F on O's site in amorphous In-Ga-Zn oxide (In:Ga:Zn = 3:1:2), mean over sites | HISS (remark: a learned potential made the glass; not checked against measurements; the sites that gave a value needn't be typical) | reaction energy of filling the O vacancy (negative if favourable) (from ½F2, charge 0 when empty and +1 when filled, Fermi level at the conduction band minimum) -4.46 eV | reaction energy of filling the O vacancy (negative if favourable) (from ½F2, charge +2 when empty and +1 when filled, Fermi level at the conduction band minimum) -4.97 eV